Crystal  Symmetry  System  Theory  Remark  Result
ordered Sc0.5Al0.5N  P-4m2  biaxial ε∥ = +0.75%, (100) plane  PBE  -  hole mass (harmonic mean over directions) 1.936 m_e; energy relative to the unstrained cell 1.442 meV/atom; mean in-plane stress, positive in tension 2.381 GPa
tetragonal germanium(IV) oxide  -  -  PBE  -  hole mass (harmonic mean over directions) 1.340 m_e
ordered ZnS0.5Te0.5  R3m  -1% uniaxial strain parallel to [0001]  GLLB-SC  -  hole mass (harmonic mean over directions) 0.255 m_e
GeSi3  P3m1  +1.6% biaxial strain in the (0001) plane, other dimensions held  WC  -  hole mass (harmonic mean over directions) 0.182 m_e
MgSiO3 (magnesium metasilicate)  R-3c  -  PBEsol  doubtful  hole mass (harmonic mean over directions) 3.015 m_e
GaSc2N3  I4/mmm  -4.5% uniaxial deformation along [001], cell otherwise fixed  mBJ  -  hole mass (harmonic mean over directions) 0.439 m_e
ordered Ga0.5Al0.5Sb  P-4m2  biaxial ε∥ = -1.2%, (001) plane  PBEsol+D3(BJ)  -  hole mass (harmonic mean over directions) 0.115 m_e; energy relative to the unstrained cell 2.171 meV/atom; mean in-plane stress, positive in tension -1.054 GPa
ZrCO4  I41/amd  -  PBEsol  -  hole mass (harmonic mean over directions) 2.168 m_e; shear modulus (Hill average) 112.4 GPa; Young's modulus (Hill average) 287.6 GPa; elastic constant C11 391.4 GPa; elastic constant C12 28.37 GPa
ordered Cs0.25K0.75I  Pm-3m  -  PBEsol+D3  -  hole mass (harmonic mean over directions) 0.918 m_e
ordered In0.5Al0.5N  P3m1  -  r²SCAN  -  hole mass (harmonic mean over directions) 0.493 m_e
CsAu (caesium auride)  Pm-3m  +2.4% equibiaxial strain in (110), other strain components zero  TASK  -  hole mass (harmonic mean over directions) 0.286 m_e
cubic trilithium antimonide  -  -  r²SCAN  -  hole mass (harmonic mean over directions) 0.303 m_e
α-Zr2N2S  -  -  mBJ  -  hole mass (harmonic mean over directions) 0.507 m_e
rock-salt magnesium monoxide  -  -  LAK  -  hole mass (harmonic mean over directions) 0.915 m_e
InCl (indium monochloride)  Cmcm  -  MS2  -  hole mass (harmonic mean over directions) 0.297 m_e
zinc-blende AlAs  F-43m  +0.8% biaxial strain in the (111) plane  r²SCAN  -  hole mass (harmonic mean over directions) 0.264 m_e; energy relative to the unstrained cell 1.557 meV/atom; mean in-plane stress, positive in tension 1.355 GPa
LiNO3  R-3c  -  PBEsol  doubtful  hole mass (harmonic mean over directions) 3.512 m_e
Ga3Sr3Si2GeH3  R3  -  LDA  doubtful: the gap is so narrow that the bands may be inverted  hole mass (harmonic mean over directions) 0.335 m_e
B3 beryllium monosulfide  -  +2.4% uniaxial deformation along [111], cell otherwise fixed  PBEsol  -  hole mass (harmonic mean over directions) 0.461 m_e; energy relative to the unstrained cell 4.700 meV/atom; uniaxial stress, positive in tension 4.689 GPa
Al2InPAs2  I-4m2  -  r²SCAN  -  hole mass (harmonic mean over directions) 0.245 m_e
Ag2PbS2  P-3m1  -  PBE  doubtful: the gap is so narrow that the bands may be inverted  hole mass (harmonic mean over directions) 0.958 m_e
Al2InSbAs2  I-4m2  -  PBEsol  -  hole mass (harmonic mean over directions) 0.128 m_e; shear modulus (Hill average) 31.14 GPa; Young's modulus (Hill average) 79.58 GPa; elastic constant C11 107.8 GPa; elastic constant C12 26.01 GPa
GaBP2  P3m1  -  r²SCAN  -  hole mass (harmonic mean over directions) 0.320 m_e
AgGaTe2 (silver gallium ditelluride)  I-42d  -  PBE+D3  -  hole mass (harmonic mean over directions) 0.093 m_e